SiCN model cluster Si(CH<sub>3</sub>)<sub>2</sub>(NH<sub>2</sub>)-NHSiH<sub>3</sub> at the second intermediate of its silicon–nitrogen bond cleavage by H<sub>3</sub>PO<sub>4</sub> in aqueous medium, 3 further explicit waters, etchant at 1 mol/L, associative path; at this point: adduct by B3LYP-D4/C-PCM → Si-N distance (bond to the leaving group) 2.076 Å, Si-O distance (new bond) 1.687 Å, angle between the new bond and the bond to the leaving group 84 degrees
the first intermediate in the aqueous cleavage of the Si-N bond of Si(NH2)3-NHSiH3 (a cluster model of silicon nitride) by water (helped by NH4⁺), 3 further explicit waters, etchant at 1 mol/L, associative path; at this point: adduct by B3LYP-D4/C-PCM → Si-N distance (bond to the leaving group) 1.743 Å, Si-O distance (new bond) 1.745 Å, angle between the new bond and the bond to the leaving group 92 degrees
second reaction intermediate for cleavage of the Si–N bond in Si(NHSiH<sub>3</sub>)F<sub>2</sub>-NHSiH<sub>3</sub> (silicon nitride cluster model) by OH⁻ in aqueous solution, 3 further explicit waters, etchant at 1 mol/L, associative path; at this point: adduct by B3LYP-D4/C-PCM → Si-N distance (bond to the leaving group) 2.020 Å, Si-O distance (new bond) 1.637 Å, angle between the new bond and the bond to the leaving group 92 degrees
fourth transition state in the aqueous cleavage of the Si-N bond of Si(NH2)3-N(CH3)SiH3 (a cluster model of SiCN) by water, 3 further explicit waters, in pure water, associative path; at this point: Si-N breaks by B3LYP-D4/C-PCM → Si-N distance (bond to the leaving group) 2.381 Å, magnitude of the imaginary frequency 180 cm-1
second intermediate in the aqueous cleavage of the Si-N bond of Si(NHSiH3)2(OH)-NHSiH3 (a cluster model of silicon nitride) by F⁻, 3 further explicit waters, etchant at 1 mol/L, associative path; at this point: adduct by B3LYP-D4/C-PCM → Si-N distance (bond to the leaving group) 1.978 Å, Si-F distance (new bond) 1.746 Å, angle between the new bond and the bond to the leaving group 178 degrees
fifth transition state in the aqueous cleavage of the Si-N bond of Si(NH2)3-N(SiH3)2 (a cluster model of silicon nitride) by HF with acetic acid, 3 further explicit waters, etchant at 1 mol/L, its parts already together, associative path; at this point: H transfer by B3LYP-D4/C-PCM → Si-N distance (bond to the leaving group) 1.936 Å, magnitude of the imaginary frequency 980 cm-1
gas-phase reaction Si(CH3)2(N(CH3)2)2 + SiH3NHSiH3 → Si(CH3)2(N(CH3)2)(N(SiH3)2) + HN(CH3)2, second reactant: a molecular model of an imide bridge; surface modeled: silicon nitride by ωB97X-D3(BJ) → Si-N distance (reacting bond in the first reactant) 1.73 Å, Si-N Mayer bond order (reacting bond in the first reactant) 1.09, Hirshfeld charge on the Si in the first reactant 0.43 e, H-N distance (reacting bond in the second reactant) 1.01 Å, H-N Mayer bond order (reacting bond in the second reactant) 0.91
the seventh intermediate in the aqueous cleavage of the Si-N bond of Si(OSiH3)(NH2)2-NHSiH3 (a cluster model of silicon oxynitride) by water (helped by H3PO4), 3 further explicit waters, etchant at 1 mol/L, associative path; at this point: adduct by B3LYP-D4/C-PCM → Si-N distance (bond to the leaving group) 1.975 Å
the transition state in the aqueous cleavage of the Si-N bond of Si(OH)2-NH in the ring Si(OH)2NH(SiH2NH) (a cluster model of silicon nitride) by HF, 3 further explicit waters, etchant at 1 mol/L, direct path with no adduct; at this point: Si-F forms and Si-N breaks by B3LYP-D4/C-PCM → Si-N distance (bond to the leaving group) 1.863 Å, magnitude of the imaginary frequency 147 cm-1, Si-F distance (forming bond) 2.320 Å, angle between the forming bond and the bond to the leaving group 78 degrees
reactant complex of the gas-phase ligand exchange Si(CH3)3(N(CH3)2) + Zn(C2H5)2 → Si(CH2CH3)(CH3)3 + Zn(N(CH3)2)(C2H5), in the singlet electronic state by ωB97X-D3(BJ) → Si-N distance (bond that the reaction breaks) 1.78 Å, Si-N Mayer bond order (bond that the reaction breaks) 0.87, Zn-C distance (bond that the reaction breaks) 1.99 Å, Zn-C Mayer bond order (bond that the reaction breaks) 0.97, Si-C distance (bond that the reaction forms) 3.93 Å, Si-C Mayer bond order (bond that the reaction forms) 0.00
fifth transition state in the aqueous cleavage of the Si-N bond of SiF3-NH2 (a cluster model of silicon nitride) by OH⁻, 3 further explicit waters, etchant at 1 mol/L, associative path; at this point: Si-N breaks by B3LYP-D4/C-PCM → Si-N distance (bond to the leaving group) 2.900 Å, magnitude of the imaginary frequency 59 cm-1
fifth intermediate in the aqueous cleavage of the Si-N bond of Si(OH)-NH at a corner of the cage Si4(NH)6, whose other corners bear H (a cluster model of silicon nitride) by water (helped by H3PO4), 3 further explicit waters, etchant at 1 mol/L, associative path; at this point: adduct by B3LYP-D4/C-PCM → Si-N distance (bond to the leaving group) 2.057 Å
TS for the gas-phase reaction of HN(CH<sub>3</sub>)<sub>2</sub> with cyclo[NHSiH<sub>2</sub>NHSiH<sub>2</sub>] to give CH<sub>3</sub>N(CH<sub>3</sub>)SiH<sub>2</sub>NHSiH<sub>2</sub>NH<sub>2</sub>, singlet path; second reactant: a molecular model of a silazane ring of two Si; surface modeled: silicon nitride by ωB97X-D3(BJ) → Si-N distance (forming bond) 1.86 Å, Si-N Mayer bond order (forming bond) 0.74
fourth transition state in the aqueous cleavage of the Si-N bond of Si(NH2)2F-NHSiH3 (a cluster model of silicon nitride) by HF2⁻, 3 further explicit waters, etchant at 1 mol/L, associative path; at this point: H transfer by B3LYP-D4/C-PCM → Si-N distance (bond to the leaving group) 2.028 Å, magnitude of the imaginary frequency 986 cm-1
second transition state in the aqueous cleavage of the Si-N bond of Si(NHSiH3)2(NH2)-NHSiH3 (a cluster model of silicon nitride) by F⁻, 3 further explicit waters, etchant at 1 mol/L, associative path; at this point: H transfer by B3LYP-D4/C-PCM → Si-N distance (bond to the leaving group) 1.953 Å, magnitude of the imaginary frequency 644 cm-1
intermediate in the aqueous cleavage of the Si-N bond of Si(OH)3-NHSi(OH)3 (a cluster model of silicon nitride) by HF2⁻, 3 further explicit waters, etchant at 1 mol/L, associative path; at this point: adduct by B3LYP-D4/C-PCM → Si-N distance (bond to the leaving group) 2.013 Å, Si-F distance (new bond) 1.699 Å, angle between the new bond and the bond to the leaving group 176 degrees
the product complex of the gas-phase ligand exchange SiH(N(CH3)2)3 + AlH3 → SiH2(N(CH3)2)2 + AlH2(N(CH3)2), singlet by ωB97X-D3(BJ) → Si-N distance (bond that the reaction breaks) 2.18 Å, Si-N Mayer bond order (bond that the reaction breaks) 0.41, Al-H distance (bond that the reaction breaks) 3.58 Å, Al-H Mayer bond order (bond that the reaction breaks) 0.00, Si-H distance (bond that the reaction forms) 1.49 Å, Si-H Mayer bond order (bond that the reaction forms) 0.99
the first transition state in the aqueous cleavage of the Si-N bond of Si(NH2)3-NHSiH3 (a cluster model of silicon nitride) by water (helped by H2PO4⁻), 3 further explicit waters, etchant at 1 mol/L, associative path; at this point: Si-O forms by B3LYP-D4/C-PCM → Si-N distance (bond to the leaving group) 1.706 Å, magnitude of the imaginary frequency 105 cm-1, Si-O distance (forming bond) 2.314 Å, angle between the forming bond and the bond to the leaving group 86 degrees
the second transition state in the aqueous cleavage of the Si-N bond of SiF3-NHSi(OH)3 (a cluster model of silicon nitride) by OH⁻, 3 further explicit waters, etchant at 1 mol/L, associative path; at this point: Si-O forms by B3LYP-D4/C-PCM → Si-N distance (bond to the leaving group) 1.769 Å, magnitude of the imaginary frequency 58 cm-1, Si-O distance (forming bond) 2.466 Å, angle between the forming bond and the bond to the leaving group 86 degrees
the third intermediate in the aqueous cleavage of the Si-N bond of Si(NH2)3-NHSiH3 (a cluster model of silicon nitride) by water (helped by HF), 3 further explicit waters, etchant at 1 mol/L, associative path; at this point: adduct by B3LYP-D4/C-PCM → Si-N distance (bond to the leaving group) 2.011 Å, Si-O distance (new bond) 1.660 Å, angle between the new bond and the bond to the leaving group 88 degrees
the second intermediate in the aqueous cleavage of the Si-N bond of Si(NH2)2F-NHSiH3 (a cluster model of silicon nitride) by HF with H3PO4, 3 further explicit waters, etchant at 1 mol/L, its parts already together, associative path; at this point: adduct by B3LYP-D4/C-PCM → Si-N distance (bond to the leaving group) 1.699 Å
the third transition state in the aqueous cleavage of the Si-N bond of Si(NHSiH3)2F-NHSiH3 (a cluster model of silicon nitride) by HF2⁻ with NH4⁺, 3 further explicit waters, etchant at 1 mol/L, its parts already together, associative path; at this point: Si-N breaks by B3LYP-D4/C-PCM → Si-N distance (bond to the leaving group) 2.662 Å, magnitude of the imaginary frequency 58 cm-1
third transition state in the aqueous cleavage of the Si-N bond of Si(NH2)2F-NHSiH3 (a cluster model of silicon nitride) by water, 1 further explicit water, in pure water, associative path; at this point: H transfer by B3LYP-D4/C-PCM → Si-N distance (bond to the leaving group) 1.979 Å, magnitude of the imaginary frequency 74 cm-1
the third transition state in the aqueous cleavage of the Si-N bond of Si(NHSiH3)2F-NHSiH3 (a cluster model of silicon nitride) by water (helped by H2SO4), 3 further explicit waters, etchant at 1 mol/L, its parts already together, associative path; at this point: Si-O forms by B3LYP-D4/C-PCM → Si-N distance (bond to the leaving group) 1.883 Å, magnitude of the imaginary frequency 81 cm-1, Si-O distance (forming bond) 2.999 Å, angle between the forming bond and the bond to the leaving group 64 degrees